Calculated properties

PBEsol predicts that Be2SnPbP4 (I-4) has an E_f of -0.13 eV/atom.

optPBE-vdW gives SrCaAu2Ga2 (P-3m1) an E_f of -0.73 eV/atom.

PBEsol predicts that Ta3CN2 (Amm2) has an E_f of -1.01 eV/atom.

r²SCAN gives In5As2PSO2 (Pmm2) an E_f of -0.66 eV/atom.

r²SCAN gives TiRu2PtAl2 (Cmmm) an E_f of -0.96 eV/atom.

r2SCAN+D3(BJ)-ATM gives B5PAs3Sb (R3m) an E_f of -0.03 eV/atom.

optPBE-vdW gives CuAuSn8 (C222) an E_f of -0.01 eV/atom.

MACE-MPA-0 (machine-learned potential) predicts that Ti3Ir2NiZnAl2 (Amm2) has an E_f of -0.72 eV/atom.

SCAN+rVV10 predicts that Ta2Al (P6_3/mmc) has an E_f of -0.13 eV/atom. As measured, Ta2Al (P42/mnm) has a formation enthalpy of -34.2 kJ/mol (298 K, Knudsen effusion mass spectrometry).

SevenNet-l3i5 (machine-learned potential) gives In2Sb (P6_3/mmc) an E_f of -0.01 eV/atom.

r2SCAN+SOC gives Ir3Ga (Cmmm) an E_f of -0.16 eV/atom.

r²SCAN gives Ta3FeRh2 (P4/mmm) an E_f of -0.27 eV/atom.

LDA predicts that MgCdTe2 (I-42d) has an E_f of -0.60 eV/atom.

HSE06 predicts that RhPdZnGe (P4mm) (remark: doubtful: it includes the strain energy of another functional's geometry) has an E_f of -0.58 eV/atom.

PBEsol predicts that SrMn2Cl6 (P-31m) has an E_f of -1.55 eV/atom.

RPA@r2SCAN gives Bi2AsS (R-3m) (remark: doubtful: it includes the strain energy of another functional's geometry) an E_f of -0.08 eV/atom.